Computed values

SrAuBiSe3 [P21/m] by HISS -> computed energy gap between occupied and unoccupied states 0.000 eV
Cu2ZnSnSe4 [I-42m], Sb substituting for Se, 1 in 16 by DFT-HSE06 -> computed energy gap between occupied and unoccupied states 0.000 eV